Computed values

formula  space group  theory  formation energy [eV per atom]
ordered Sr0.75Ca0.25Cl2  Pm-3m  DFT-PBEsol  -2.52